{"compound": "Sb3AsTe3", "space_group": "C2/m", "system": "neutral missing tellurium atom (VTe) (site 2 of 3), supercell of 42 atoms", "method": "rVV10", "density of electronic states g(E) within roughly 0.4 eV on either side of the Fermi level [states/eV per atom]": 0.266}
{"compound": "ZrTiTa2Si8", "space_group": "Amm2", "system": "neutral missing tantalum atom (VTa), 36 atoms per supercell, pure elements as reference", "method": "PBEsol", "remark": "doubtful: it relaxed to a cell whose proportions differ from the given one's by over 8%", "formation energy [eV]": 1.08}